Simulation summary

| compound | symmetry | case | method | result | lab value |
|---|---|---|---|---|---|
| Hf2WPd | P4/mmm | - | hybrid DFT (HSE06) | density of states within about 0.2 eV of the Fermi energy 0.527 states/eV per atom; average vF 5.601 10⁵ m/s; Voigt–Reuss–Hill shear modulus 60.32 GPa; Hill Young's modulus EH 161.5 GPa; C11 246.9 GPa; C12 152.7 GPa | - |
| ordered Sn0.5Ge0.2Si0.3 | Imm2 | - | OFR2 | density of states within about 0.2 eV of the Fermi energy 0.092 states/eV per atom | - |
| TaNb3Ti2C3 | P3m1 | - | DFT-PBEsol | density of states within about 0.2 eV of the Fermi energy 0.814 states/eV per atom | - |
| titanium monotelluride (TiTe) | Pnma | - | LDA (VWN) | density of states within about 0.2 eV of the Fermi energy 0.751 states/eV per atom | - |
| TaWSe3Te | P3m1 | +1.5% (0001) biaxial strain | rev-vdW-DF2 | density of states within about 0.2 eV of the Fermi energy 0.514 states/eV per atom | - |
| LaCuPb | P63mc | - | DFT (r2SCAN) | density of states within about 0.2 eV of the Fermi energy 0.200 states/eV per atom | - |
| Ta2In | I4/mmm | - | DFT-PBEsol | density of states within about 0.2 eV of the Fermi energy 0.709 states/eV per atom; average vF 3.936 10⁵ m/s | - |
| PdAu2AgIn | P3m1 | - | DFT (r2SCAN) | density of states within about 0.2 eV of the Fermi energy 0.331 states/eV per atom | - |
| HfPdIn | Cmcm | - | AM05 | density of states within about 0.2 eV of the Fermi energy 0.584 states/eV per atom | - |
| CdPtSn2O6 | Cmmm | +0.75% uniaxial strain along [001] | rVV10 | density of states within about 0.2 eV of the Fermi energy 0.077 states/eV per atom | - |
| NbTiSi | I4/mmm | - | DFT-PBEsol | density of states within about 0.2 eV of the Fermi energy 0.657 states/eV per atom; Voigt–Reuss–Hill shear modulus 88.65 GPa; Hill Young's modulus EH 227.6 GPa; C11 244.4 GPa; C12 160.1 GPa; C13 106.4 GPa | - |
| PdNiAuIn | Pmmm | -3% biaxial (001) strain at constant perpendicular cell length | WC | density of states within about 0.2 eV of the Fermi energy 0.267 states/eV per atom | - |
| ScIrGa5 | P4/mmm | - | BLYP | density of states within about 0.2 eV of the Fermi energy 0.360 states/eV per atom | - |
| Ba2IrZnN | P4/mmm | under uniaxial strain of +2% in the [110] direction, other dimensions fixed | hybrid DFT (HSE06) | density of states within about 0.2 eV of the Fermi energy 0.434 states/eV per atom; strain energy 1.988 meV per atom; tension-positive uniaxial stress 1.202 GPa | - |
| Au4Zn2Al | I4/mmm | - | mBEEF | density of states within about 0.2 eV of the Fermi energy 0.284 states/eV per atom | - |
| FeGe2 | I4/mcm | -1.6% uniaxial strain along [001] | TM | density of states within about 0.2 eV of the Fermi energy 0.394 states/eV per atom; spin polarization P close to the Fermi level -2.90 %; largest atomic spin magnetic moment 1.452 μ_B | unstrained FeGe2 (I4/mcm): ordered moment = 1 μB (for Fe, 4.2 K, approximate) |